{"compound": "O vacancy in the vicinity of the a-SiO2/a-Al2O3 interface", "system": "at a depth of 1.2 Å in amorphous Al2O3 from interface 2, 2-fold coordinated by Al", "method": "TASK", "remark": "one site in one model; a metastable level in HSE06; includes a wider rearrangement of the stack; not converged with the cell's size; a lower structure may be missing; the same calculation in HSE06 missed its lab check", "transition level above valence band of amorphous Al2O3 (+2/+1) [eV]": 2.30}